Simulation summary

compound  space group  functional  result
triclinic BaSr2Ge3O9  P-1, no. 2  r²SCAN  gap slope with pressure 41.3 meV/GPa; calculated gap slope with log volume -2.82 eV; calculated least direct gap slope with log volume -2.82 eV; hydrostatic bulk modulus 68.3 GPa
cubic NiCo5Te8  F-43m, no. 216  r²SCAN  net spin moment (with spin-orbit coupling) 1.35 μB per formula unit
trigonal TiIrZn  P-3m1, no. 164  r²SCAN  bulk modulus 193 GPa
tetragonal AgAl5  P4/mmm, no. 123  r²SCAN  volume 16.1 Å³/atom
tetragonal MgPd4Au3  I4/mmm, no. 139  r²SCAN  unscreened plasma energy of free electrons 4.96 eV; least unscreened plasma energy over polarisations 4.76 eV; plasmonic quality −ε1/ε2 at 633 nm 0.43; sunlight absorbed by an opaque piece 35 %; daylight through a 10 nm film 29 %; width of hyperbolic range 0.00 eV
tetragonal LaHfPt2Al  I-4m2, no. 119  r²SCAN  colour CIELAB (L*) 75; colour CIELAB (a*) -1; colour CIELAB (b*) 8; colour CIELAB (C*) 8
orthorhombic Mg5Au6  Immm, no. 71  r²SCAN  elastic constant (C44) 25.5 GPa; elastic constant (C55) 18.0 GPa; elastic constant (C66) 35.9 GPa
hexagonal Y6RhIn2  P-62m, no. 189  r²SCAN  bulk modulus 58 GPa
monoclinic Sr3Br5Cl  P2/m, no. 10  r²SCAN+rVV10 shifted to the HSE06 gap  refractive index at long wavelengths 1.70; electronic permittivity 2.88; refractive index at 589 nm 1.73; birefringence at long wavelengths 0.028; birefringence at 589 nm 0.029; Abbe number 37
monoclinic Cu2SnF8  C2/m, no. 12  r²SCAN  mean electron mass 3.40 m_e
cubic MnCo3C  Pm-3m, no. 221  r²SCAN  interband ε2 (0.5 eV) 19; interband ε2 (0.75 eV) 21; interband ε2 (1 eV) 22; interband ε2 (1.25 eV) 27; interband ε2 (1.5 eV) 27; interband ε2 (2 eV) 24
tetragonal CaZn6Ge2  P4/mmm, no. 123  r²SCAN  interband ε2 (3 eV) 23; interband ε2 (5 eV) 4.1
rhombohedral Ba4Mn3ScO12  R-3m, no. 166  r²SCAN+U  energy of formation -2.72 eV/atom
KPuO(AsO4)  C2/c  r²SCAN shifted to the HSE06 gap  onset of direct absorption at 1 per μm 3.15 eV; calculated onset above band gap 0.40 eV; onset of direct absorption at 10 per μm 3.27 eV; direct absorption at 589 nm 0.00 per μm; efficiency of an ideal solar cell 0.5 μm thick by direct absorption 3.0 %
orthorhombic Sc3CrC3  Cmcm, no. 63  r²SCAN  mean Bader basin volume (Sc) 10.3 Å³; mean Bader basin volume (Cr) 14.3 Å³; mean Bader basin volume (C) 16.1 Å³
cubic La3CoIn  Pm-3m, no. 221  r²SCAN  unscreened plasma energy of free electrons 4.14 eV; lowest plasmon 10.42 eV; plasmonic quality −ε1/ε2 at 633 nm 0.02; sunlight absorbed by an opaque piece 42 %; daylight through a 10 nm film 26 %; mean interband ε2 from 800 to 2500 nm 34